cesium mercury oxide (CsHgO) in I4/mmm was studied in r2SCAN+rVV10, where its formation energy equals -0.9 eV/atom.